Computed values

RhSi (Pnma), free-standing 0.58 nm diameter [010] nanowire, 6 atoms per repeat, as Rh3Si3 | RPBE on rescaled r2SCAN geometries | density of states at the Fermi level 0.544 states/(eV atom)
ZrN (zirconium nitride) (Fm-3m), unsupported 0.66-nm-thick nanosheet with (111) faces, made, 5 atomic planes thick, zirconium outermost on each side | RPBE on rescaled r2SCAN geometries | density of states at the Fermi level 0.732 states/(eV atom)
Ni2Al3 (P-3m1), Al lattice sites left vacant at random, c = 3.0/100 per lattice site, or 5% relative to Al sites only | LDA on PBEsol geometries | density of states at the Fermi level 0.31 states/(eV atom)
Ta (tantalum) (Im-3m), free-standing [111] nanowire (d = 0.49 nm), 3 atoms per unit cell | PBEsol on rescaled r2SCAN geometries (remark: functionals differ widely on its moments) | density of states at the Fermi level 1.46 states/(eV atom)
TaSi2 (tantalum disilicide) (P6222), Si lattice sites left vacant at random, c = 3.2/100 per lattice site, or 5% relative to Si sites only | DFT (PBEsol) | density of states at the Fermi level 0.30 states/(eV atom)
Au (gold) (Fm-3m), free-standing [100] nanowire (d = 1.32 nm), 32 atoms per unit cell | PBEsol on rescaled r2SCAN geometries | density of states at the Fermi level 0.318 states/(eV atom)
TiSi2 (titanium disilicide) (Fddd), unsupported 0.64-nm-thick nanosheet with (001) faces, made, slab of 3 atomic planes plus an ordered array of 5.1 fluorine adatoms per nm² on the upper face, indexed with a shortest and c longest | DFT (r2SCAN) (remark: magnetic here, unlike the bulk, perhaps spuriously; functionals differ widely on its moments) | density of states at the Fermi energy per conductor atom 0.476 states/(eV atom)
Re2Al (I4/mmm), randomly placed Al vacancies, 6.2 per 100 lattice sites, or 19% of the Al sites | r2SCAN on PBEsol geometries (remark: a cell changed shape, which a film might not allow) | density of states at the Fermi level 0.43 states/(eV atom)
TaAs (I41md), free-standing 1.01 nm diameter [100] nanowire, 16 atoms per repeat, as Ta8As8 | DFT (r2SCAN) (remark: partly reconstructed from the ideal cut) | density of states at the Fermi level 0.526 states/(eV atom)
NbP (niobium phosphide) (I41md), free-standing [100] nanowire (d = 0.49 nm), 4-atom Nb2P2 repeat unit | PBEsol + non-self-consistent spin-orbit coupling on rescaled r2SCAN geometries | electronic DOS per atom at the Fermi energy (smearing applied, Fermi energy in the bandgap) 0.356 states/(eV atom)
HfSi2 (hafnium disilicide) (Cmcm), Hf lattice sites left vacant at random, c = 5.9/100 per lattice site, or 18% relative to Hf sites only | r2SCAN on PBEsol geometries | density of states at the Fermi level 0.25 states/(eV atom)
PtAl (P213), unsupported 0.34-nm-thick nanosheet with (110) faces, made, 6 atomic planes thick, aluminum outermost on each side, initially 0.65 Å from the aluminum–platinum plane beneath | DFT (r2SCAN) | density of states at the Fermi level 0.504 states/(eV atom)
Pd2Si (P-62m), randomly placed Si atoms on Pd sites, 5.8 per 100 lattice sites, or 9% of the Pd sites | LDA on PBEsol geometries (remark: many defects may have changed form on relaxing; a cell changed shape, which a film might not allow) | density of states at the Fermi level 0.26 states/(eV atom)
Al (Fm-3m), free-standing 0.69 nm thick (111) film, 3 atomic layers, with 7.3 N atoms/nm² adsorbed in an ordered layer on the top face | PBEsol on rescaled r2SCAN geometries | density of states at the Fermi energy per conductor atom 0.392 states/(eV atom)
W (tungsten) (Im-3m), randomly distributed substitutional P on W sites, 6.0 defects per 100 lattice sites | DFT (PBEsol) | density of states at the Fermi level 0.47 states/(eV atom)
Ru (ruthenium) (P63/mmc), random distribution of interstitial oxygen, 6.2 defects per 100 lattice sites | LDA on PBEsol geometries | density of states at the Fermi level 0.79 states/(eV atom)
Al3Ti (titanium trialuminide) (I4/mmm), free-standing [100] nanowire (d = 0.79 nm), D022 structure, 12 atoms per repeat, as Al9Ti3 | PBEsol on rescaled r2SCAN geometries | density of states at the Fermi level 1.02 states/(eV atom)
RuAl (Pm-3m), randomly placed Cu atoms on Ru sites, 11.8 per 100 lattice sites, or 24% of the Ru sites | r2SCAN on PBEsol geometries | density of states at the Fermi level 0.35 states/(eV atom)
RhAl (rhodium aluminide) (Pm-3m), randomly distributed substitutional Rh on Al sites, c = 6.1/100 per lattice site, or 12% relative to Al sites only | r2SCAN on PBEsol geometries | density of states at the Fermi level 0.53 states/(eV atom)
Mo (molybdenum) (Im-3m), unsupported 0.18-nm-thick nanosheet with (111) faces, made, 2 monolayers | DFT (r2SCAN) (remark: magnetic here, unlike the bulk, perhaps spuriously) | electronic DOS per atom at the Fermi energy (smearing applied, Fermi energy in the bandgap) 0.000 states/(eV atom)
Co (cobalt) (P63/mmc), random distribution of interstitial nitrogen, defect-to-lattice-site ratio 3.1:100, initial spin moments aligned parallel | r2SCAN on PBEsol geometries (remark: this functional tends to overestimate metals' moments) | density of states at the Fermi level 0.76 states/(eV atom)
NbAs (niobium arsenide) (I41md), unsupported 1.13-nm-thick nanosheet with (112) faces, made, 10 atomic layers thick, inequivalent surfaces, Nb termination on top | PBEsol on rescaled r2SCAN geometries (remark: functionals differ widely on its moments) | density of states at the Fermi level 0.664 states/(eV atom)
OsSi (osmium monosilicide) (Pm-3m), randomly distributed substitutional Si on Os sites, c = 6.1/100 per lattice site, or 12% relative to Os sites only | r2SCAN on PBEsol geometries (remark: many defects may have changed form on relaxing) | density of states at the Fermi level 0.19 states/(eV atom)
NbSi2 (niobium disilicide) (P6222), unsupported 0.22-nm-thick nanosheet with (0001) faces, made, number of atomic layers N = 1 | PBEsol on rescaled r2SCAN geometries (remark: another spin state competes) | density of states at the Fermi level 2.95 states/(eV atom)